We ran DFT (PBEsol) on trigonal C₄HfSi₂Ta (P3m1) and found that its elastic constant C33 is 375.0 GPa, its elastic constant C44 is 24.97 GPa, its Poisson's ratio (Hill average) is 0.357, its longitudinal speed of sound in a polycrystal is 5.969 km/s, its transverse speed of sound in a polycrystal is 2.818 km/s and its elastic Debye temperature is 406.5 K. We ran r²SCAN+rVV10 on tetragonal CGe₂Pb₂Sn (I-4m2) (+1.8% shear deformation between [001] and [110]) and found that its density of states within about 0.2 eV of the Fermi level is 0.230 states/eV per atom, its energy relative to the unstrained cell is 0.950 meV/atom and its shear stress is 0.648 GPa. When rhombohedral Ca-Zr-Bi compound CaZrBi₂ (R-3m) is calculated with HSE12s (remark: without LO-TO splitting), the highest zone-center phonon frequency is 182 cm-1. We ran r2SCAN meta-GGA on rhombohedral Ru-Pt-Al compound RuPt₂Al₄ (R-3m) (+1% uniaxial strain parallel to [0001]) and found that its lattice constant a is 4.202 Å, its lattice constant c is 20.80 Å, its density is 9.382 g/cm³, its mean distance to the nearest neighbour is 2.550 Å, its shortest distance from Ru to its first shell of neighbours is 2.593 Å and its longest distance from Ru to its first shell of neighbours is 2.982 Å. We ran HSE06 hybrid DFT on tetragonal CdZn₄Te₅ (cadmium zinc telluride) (I-4m2) and found that its calculated band gap is 2.0 eV. When trigonal PtS₃Se₃Zr₂ (P3m1) is calculated with DFT-LDA, the volume is 21 Å³/atom. When rhombohedral Sc-Pd-Cu-Ni compound ScPdCuNi₃ (R3m) is calculated with r2SCAN meta-GGA, the formation energy is -0.4 eV/atom. We ran r2SCAN meta-GGA on trigonal Cd₆Se₅Te₃Zn₂ (P3m1) and found that its formation energy is -0.7 eV/atom.